Task: estimate the Boltzmann equation in r2SCAN+U result for HfO₄V (P2/c, no. 13) (temperature: 300, grain: 50).
Answer: mean width of the phonons, as a share of their frequency, at 300 K by the Boltzmann equation in r2SCAN+U 1.94 % and share of the lattice thermal conductivity that is tunnelling between modes at 300 K by the Boltzmann equation in r2SCAN+U 5.25 %

Q: What does Boltzmann equation in r2SCAN+U give for double perovskite Ba₂MoNiO₆ (temperature: 300)?
A: The mean width of the phonons, as a share of their frequency, at 300 K by the Boltzmann equation in r2SCAN+U is 1.48 % and the share of the lattice thermal conductivity that is tunnelling between modes at 300 K by the Boltzmann equation in r2SCAN+U is 4.71 %.

Task: estimate the Boltzmann equation in r2SCAN+U result for LaMoO3 (Pnma) (temperature: 300).
Answer: mean width of the phonons, as a share of their frequency, at 300 K by the Boltzmann equation in r2SCAN+U 2.21 % and share of the lattice thermal conductivity that is tunnelling between modes at 300 K by the Boltzmann equation in r2SCAN+U 7.10 %

Q: What does Boltzmann equation in r2SCAN+U+rVV10 give for Na3Mn2Cl8 (P-1) (temperature: 300)?
A: The mean width of the phonons, as a share of their frequency, at 300 K by the Boltzmann equation in r2SCAN+U is 8.47 %.

Q: What does Boltzmann equation in r2SCAN+U give for Ca₄Al₆O₁₃ (C4A3) (I4̄3m, no. 217)?
A: The mean width of the phonons, as a share of their frequency, at 300 K by the Boltzmann equation in r2SCAN+U is 1.40 %.

Q: What does Boltzmann equation in r2SCAN+U give for Fe₁₄O₁₅ (P1̄, no. 2)?
A: The mean width of the phonons, as a share of their frequency, at 300 K by the Boltzmann equation in r2SCAN+U is 3.19 %.

Q: What does Boltzmann equation in r2SCAN+U give for olivine-type GeLiO₄Sc?
A: The mean width of the phonons, as a share of their frequency, at 300 K by the Boltzmann equation in r2SCAN+U is 12.43 %.

Q: What does Boltzmann equation in r2SCAN+U give for Ba3Fe2TeO9 (P63/mmc) (temperature: 300)?
A: The mean width of the phonons, as a share of their frequency, at 300 K by the Boltzmann equation in r2SCAN+U is 2.19 % and the share of the lattice thermal conductivity that is tunnelling between modes at 300 K by the Boltzmann equation in r2SCAN+U is 8.75 %.